Simulation summary

Compound & Case & Functional & Remark & Result \\
\hline
reaction Ru(Me-amd)2(CO)2(g) + Al(CH3)3(g) → RuAl(s) + 7/2 C2H4(g) + 4 HCN(g) + 2 CO(g) + 9/2 H2(g) & Me-amd: N,N'-dimethylacetamidinate & ωB97M-V with measured sublimation enthalpies and rev-vdW-DF2's formation energy of the solid & this method missed its lab check & 298 K reaction enthalpy 7.41 eV \\
dissociation of adsorbed Al(CH$_3$CH(CH$_2$)CH$_3$)F into adsorbed AlF and adsorbed CH$_3$CH(CH$_2$)CH$_3$ on Al-terminated D023-ZrAl$_3$(110) & - & r²SCAN+rVV10//rev-vdW-DF2 & this method puts whole depositions too far uphill & reaction energy relative to isolated adsorbed species, without coadsorbate interactions 0.57 eV \\